Simulation summary

AuCu2VSe4 (space group P-42m) | HISS+SOC | wavenumber of the lowest-lying optical phonon at the Brillouin zone centre (negative if imaginary) 47.17 cm^-1
SrCu3O4 (space group Cmmm), uniaxial [010] strain of -1.5% | MACE-MPA-0 (machine-learned potential) | wavenumber of the lowest-lying optical phonon at the Brillouin zone centre (negative if imaginary) 84.35 cm^-1
BeCdSe2 (space group Pmc21) | r2SCAN meta-GGA | wavenumber of the lowest-lying optical phonon at the Brillouin zone centre (negative if imaginary) 44.06 cm^-1
LaFeF6 (space group Fm-3m), -1.6% biaxial strain in the (110) plane | HSE06 hybrid DFT | wavenumber of the lowest-lying optical phonon at the Brillouin zone centre (negative if imaginary) -53.01 cm^-1
PdAg2Sn4 (space group R-3m), with the lattice vectors of PdCu2Sn4 | SevenNet-0 (machine-learned potential) | wavenumber of the lowest-lying optical phonon at the Brillouin zone centre (negative if imaginary) 51.00 cm^-1
PbCdSTe (space group R3m) | DFT-LDA | wavenumber of the lowest-lying optical phonon at the Brillouin zone centre (negative if imaginary) 40.26 cm^-1
Mn5Fe (space group P-62m), sheared by +3.38% between the [11-20] and [1-100] axes | r2SCAN meta-GGA | wavenumber of the lowest-lying optical phonon at the Brillouin zone centre (negative if imaginary) -105.8 cm^-1
MoPd4 (space group R-3m) | MACE-MPA-0 (machine-learned potential) | wavenumber of the lowest-lying optical phonon at the Brillouin zone centre (negative if imaginary) 59.27 cm^-1
lithium borocarbide (space group P-6m2) | PBEsol+D3(BJ) | wavenumber of the lowest-lying optical phonon at the Brillouin zone centre (negative if imaginary) 369.4 cm^-1
Hg5S4Se (space group R3m) | MACE-MPA-0 (machine-learned potential) | wavenumber of the lowest-lying optical phonon at the Brillouin zone centre (negative if imaginary) 17.65 cm^-1
MgZnSSe (space group R3m) | r2SCAN meta-GGA | wavenumber of the lowest-lying optical phonon at the Brillouin zone centre (negative if imaginary) 41.92 cm^-1 | ε∞ (isotropic average) 4.918 | long-wavelength index of refraction (isotropic average) 2.218 | double refraction (ne − no) -0.043
CrFeCoSn (space group F-43m) | r2SCAN meta-GGA (remark: doubtful: the cells may be in different spin or electronic states, so their differences needn't come from the stated change) | wavenumber of the lowest-lying optical phonon at the Brillouin zone centre (negative if imaginary) 188.1 cm^-1
Ag2ZnSnS4 (space group I-42m) | CAM-B3LYP | wavenumber of the lowest-lying optical phonon at the Brillouin zone centre (negative if imaginary) 54.67 cm^-1
Hf3B4 (space group Immm) | PET-OMat-S (machine-learned potential) | wavenumber of the lowest-lying optical phonon at the Brillouin zone centre (negative if imaginary) 139.6 cm^-1
BaBi2Te4 (space group R-3m) | r2SCAN+rVV10 | wavenumber of the lowest-lying optical phonon at the Brillouin zone centre (negative if imaginary) 25.25 cm^-1
Ti6Al2N (space group P-3m1) | PET-OMat-S (machine-learned potential) | wavenumber of the lowest-lying optical phonon at the Brillouin zone centre (negative if imaginary) 136.8 cm^-1